Crystal  Space group  Case  Functional  Remark  Result
tetragonal perovskite PbTiO$_3$  -  [110] axis strained uniaxially by -1.5%  GLLB-SC  doubtful  mean electron effective mass 1.27 m_e
Ge$_5$C$_3$  P3m1  -  PET-OMAD-S (machine-learned potential)  without LO-TO splitting  highest zone-center phonon frequency 737 cm-1